Computed values

Nb$_{2}$Te [C2/m, monoclinic] by r2SCAN, from the optical spectrum -> plasma frequency ω$_{p}$ of the free electrons 2.15 eV